Computed values

Crystal, Space group, Case, Functional, Result
TiVCo2Si2, Pmn21, "(100) surface, 5.4 Å film", DFT (LDA), "near-Fermi-level density of states (DOS, window half-width ≈ 0.2 eV) 1.148 states/eV per atom"
SnPtSe4, P2/m, -, DFT (LDA), "near-Fermi-level density of states (DOS, window half-width ≈ 0.4 eV) 0.146 states/eV per atom"